Simulation summary

Within r2SCAN ΔSCF on r2SCAN+rVV10 geometries, a surface Al atom (bonded to 3 O, and to F of the adsorbate; 0.4 Å above the adsorbate-free surface's top heavy atom; one of 2 alike) beside reacted NF3 (split into NO (with O from the slab, with no bond to the surface) and 3 × F (on Al)) on bare alpha-Al2O3 (0001) (coverage 0.73 per nm²) (remark: its lab check passed, but had no case like this; its calibration, in a metal, may not carry over; other products may be lower) is found to have an EB(Al 2p3/2) (adsorbate-free surface E_vac = 0, calibrated to one experimental line) of 78.17 eV.

Within r2SCAN ΔSCF on r2SCAN+rVV10 geometries, a surface Al atom (bonded to 9 Al, and to Mo of the adsorbate; 0.1 Å below the adsorbate-free surface's top heavy atom; one of 3 alike) beside the adsorbed product of the step MoO2Cl2 → MoOCl2* + O* on adsorbate-free Al (111) facet (coverage 0.91 per nm²) (remark: its lab check passed, but had no case like this; the product may have lower forms) is found to have an Al 2p3/2 core-level binding energy (CLBE, Fermi-level reference, aligned to one measured peak) of 72.45 eV, an Al 2p3/2 CLS relative to the substrate component of -0.20 eV, an Al 2p3/2 initial-state shift vs. the substrate line of -0.23 eV and a final-state component of the Al 2p3/2 CLS (referenced to the substrate line) of 0.03 eV.